Task: estimate the r²SCAN+SOC result for a silver dopant on a magnesium site (Ag_Mg) in Ba₂MgAl₇ in P4̄m2, #115 (1-in-4 replacement).
Answer: substitution energy E_sub -0.07 eV

Q: What does r²SCAN give for a neutral platinum-site vacancy (V_Pt) (site 2 of 3) in Ca₂MgPt₄Ge₃ in C222, #21 (simulation box of 30 atoms)?
A: The electronic density of states near the Fermi level (within about 0.4 eV) is 0.438 states/eV per atom.